First-principles data

When wurtzite-structure Al0.75Sc0.25N containing 8.33 at.% zinc and 8.33 at.% silicon relative to total cations (stress-free, one quasi-random Al28Sc12Si4Zn4N48 cell, single domain) is calculated with HSE06 (remark: not checked against measurements), the piezoelectric constant e33 is 2.13 C/m2, the piezoelectric constant e31 is -0.67 C/m2, the piezoelectric constant e15 is -0.29 C/m2 and the e31,f is -1.73 C/m2.
When wurtzite AlN with La on 16.7% of the cation sites ((0001) film at -1% biaxial strain, one quasi-random Al40La8N48 cell, single domain) is calculated with PBEsol (remark: not checked against measurements), the piezoelectric constant e33 is 1.16 C/m2, the piezoelectric constant e31 is -0.68 C/m2, the piezoelectric constant e15 is -0.67 C/m2 and the e31,f is -1.10 C/m2.
We ran r2SCAN+rVV10 on Lu-doped wurtzite GaN with Lu on 8.33% of cation sites ((0001) film at +3% biaxial strain, one quasi-random Ga44Lu4N48 cell, single domain) (remark: not checked against measurements) and found that its piezoelectric constant e33 is 1.55 C/m2, its piezoelectric constant e31 is -0.25 C/m2, its piezoelectric constant e15 is -0.13 C/m2 and its e31,f is -0.76 C/m2.
We ran r2SCAN+rVV10 on polar orthorhombic (Pca21) HfO2 with Cr on 6.25% of the cation sites and compensating vacancies on 1.56% of the O sites (stress-free, one quasi-random Hf30Cr2O63 cell, single domain, axis 1 the long one and 3 along the polarization as counted from fluorite) (remark: not checked against measurements) and found that its piezoelectric constant e33 is -1.46 C/m2, its piezoelectric constant e31 is -1.34 C/m2, its piezoelectric constant e32 is -1.24 C/m2, its piezoelectric constant e15 is -0.24 C/m2 and its piezoelectric constant e24 is 0.53 C/m2.
When In-doped wurtzite AlN with In on 33.3% of cation sites ((0001) film at 0% biaxial strain, one quasi-random Al32In16N48 cell, single domain) is calculated with r2SCAN+rVV10 (remark: not checked against measurements), the piezoelectric constant e33 is 1.31 C/m2, the piezoelectric constant e31 is -0.60 C/m2, the piezoelectric constant e15 is -0.39 C/m2 and the e31,f is -1.01 C/m2.
When polar Pca2₁ orthorhombic Hf0.5Zr0.5O2 ((011) film at -2% biaxial strain, one quasi-random Hf16Zr16O64 cell, single domain, axis 1 the long one and 3 along the polarization as counted from fluorite) is calculated with r2SCAN (remark: not checked against measurements), the piezoelectric constant e33 is -1.37 C/m2, the piezoelectric constant e31 is -1.11 C/m2, the piezoelectric constant e32 is -1.42 C/m2, the piezoelectric constant e15 is -0.07 C/m2 and the piezoelectric constant e24 is 0.85 C/m2.
We ran LDA on AlN (wurtzite) ((0001) film at +3% biaxial strain, single domain) (remark: not checked against measurements) and found that its piezoelectric constant e33 is 2.32 C/m2, its piezoelectric constant e31 is -0.52 C/m2, its piezoelectric constant e15 is -0.17 C/m2 and its e31,f is -1.45 C/m2.
When Ti-doped polar orthorhombic Hf0.5Zr0.5O2 (Pca2₁) with Ti on 6.25% of cation sites ((111) film at +2% biaxial strain, one quasi-random Hf15Zr15Ti2O64 cell, single domain, axis 1 the long one and 3 along the polarization as counted from fluorite) is calculated with PBEsol (remark: not checked against measurements), the piezoelectric constant e33 is -1.78 C/m2, the piezoelectric constant e31 is -3.29 C/m2, the piezoelectric constant e32 is -2.21 C/m2, the piezoelectric constant e15 is -0.65 C/m2 and the piezoelectric constant e24 is 0.67 C/m2.
When polar orthorhombic (Pca21) ZrO2 with Lu on 6.25% of the cation sites and compensating vacancies on 1.56% of the O sites ((111) film at +2% biaxial strain, one quasi-random Zr30Lu2O63 cell, single domain, axis 1 the long one and 3 along the polarization as counted from fluorite) is calculated with PBEsol (remark: not checked against measurements), the piezoelectric constant e33 is -1.20 C/m2, the piezoelectric constant e31 is -1.92 C/m2, the piezoelectric constant e32 is -1.87 C/m2, the piezoelectric constant e15 is -0.28 C/m2 and the piezoelectric constant e24 is 0.84 C/m2.
We ran PBEsol on polar orthorhombic (Pca21) HfO2 with Ca on 3.12% of the cation sites and compensating vacancies on 1.56% of the O sites ((001) film at -2% biaxial strain, one quasi-random Hf31CaO63 cell, single domain, axis 1 the long one and 3 along the polarization as counted from fluorite) (remark: not checked against measurements) and found that its piezoelectric constant e33 is -0.68 C/m2, its piezoelectric constant e31 is -0.66 C/m2, its piezoelectric constant e32 is -1.43 C/m2, its piezoelectric constant e15 is 0.00 C/m2 and its piezoelectric constant e24 is 0.76 C/m2.
We ran PBEsol on polar orthorhombic (Pca21) ZrO2 with La on 12.5% of the cation sites and F on 6.25% of the anion sites (stress-free, one quasi-random Zr28La4O60F4 cell, single domain, axis 1 the long one and 3 along the polarization as counted from fluorite) (remark: not checked against measurements) and found that its piezoelectric constant e33 is -1.29 C/m2, its piezoelectric constant e31 is -1.49 C/m2, its piezoelectric constant e32 is -1.32 C/m2, its piezoelectric constant e15 is -0.21 C/m2 and its piezoelectric constant e24 is 0.64 C/m2.
We ran r2SCAN on polar orthorhombic (Pca21) ZrO2 with Ca on 6.25% of the cation sites and compensating vacancies on 3.12% of the O sites (stress-free, one quasi-random Zr30Ca2O62 cell, single domain, axis 1 the long one and 3 along the polarization as counted from fluorite) (remark: not checked against measurements; the polar phase is strongly distorted) and found that its piezoelectric constant e33 is 0.23 C/m2, its piezoelectric constant e31 is 1.09 C/m2, its piezoelectric constant e32 is -1.22 C/m2, its piezoelectric constant e15 is 0.16 C/m2 and its piezoelectric constant e24 is 0.89 C/m2.